DFT results

formula & space group & system & functional & remark & Mn impurity formation energy, referenced to bulk Mn and N2 [eV] \\
\hline
WN & Pm-3m & Mn on N's site & optB86b-vdW on r2SCAN geometries & not checked against measurements & 1.77 \\